Q: What does HSE06 ΔSCF give for an O atom (bonded to 2 Si at 1.61 to 1.68 Å with an angle of 140°; 3.3 Å from the defect's centre; 0.8 Å into the amorphous SiO2 from the interface) at a Si dangling bond (backed by three Si, a centre of the Pb family) (charge -1; 0.5 Å into the Si0.75Ge0.25 from the interface) in a stack of SiO$_{2}$ on strained Si$_{0.75}$Ge$_{0.25}$(110) lattice-matched in plane to Si (remark: atoms' shifts narrowly missed their lab check; one small model of the interface)?
A: The O 1s binding energy shift relative to the average inside the defect-free amorphous SiO$_{2}$ is -1.47 eV.

Task: estimate the r2SCAN ΔSCF result for a Ta-on-Hf substitution adjacent to an O-site vacancy (Ta$_{\mathrm{Hf}}$–V$_{\mathrm{O}}$) in HfZrO$_{4}$ (HZO) [Pc] (polar orthorhombic phase, Hf and Zr in alternate (001) planes, charge +1, on the O site with 2 Hf at 2.13 to 2.25 Å and 2 Zr at 2.13 to 2.26 Å, atom: O with 1 Ta at 1.93 Å, 1 Hf at 2.20 Å and 1 Zr at 2.24 Å, 1.9 Å from the defect) (remark: such values missed their lab check).
Answer: O 1s binding energy shift with respect to the corresponding site in the pristine bulk 0.44 eV, O 1s core-level binding energy shift relative to the average over O sites in the perfect crystal 0.22 eV, initial-state contribution to the O 1s core-level shift relative to the same site in the perfect crystal 0.61 eV and final-state term of the O 1s CLS (referenced to the equivalent site in the defect-free bulk) -0.17 eV

Q: What does PBEsol ΔSCF on HSE06+D3(BJ) geometries give for an O atom (bonded to 3 Hf at 1.99 to 2.18 Å; 3.2 Å from the defect's centre; 6.3 Å into the amorphous HfO2 from the other interface) at an O vacancy (charge +2; 6.4 Å into the amorphous HfO2 from the interface) in a stack of amorphous HfO$_{2}$/monolayer WSe$_{2}$ stack (remark: atoms' shifts narrowly missed their lab check; one small model of the interface; includes a wider rearrangement of the stack; an unsure alignment; atoms move off their sites; the defect has rebonded away from its first site)?
A: The O 1s binding energy shift relative to the average inside the defect-free amorphous HfO$_{2}$ is 0.47 eV, the O 1s core-level shift in the initial-state approximation, relative to the average for atoms inside the amorphous HfO$_{2}$ in the absence of the defect is 0.42 eV and the O 1s final-state shift, referenced to the mean peak position in the interior of the pristine amorphous HfO$_{2}$ is 0.05 eV.

Task: estimate the HSE06 ΔSCF on r2SCAN geometries result for an O atom (neighbours Ga at 1.91 Å (which has 4 O), Ga at 1.97 Å (5 O), In at 2.11 Å (5 O)) in amorphous InGaO_x (In/Ga = 1/1) (defect-free, melt-quenched sample 7) (remark: not checked against measurements; a learned potential made the glass).
Answer: core-electron binding energy shift ΔCEBE of O 1s from the O mean in the defect-free film -0.38 eV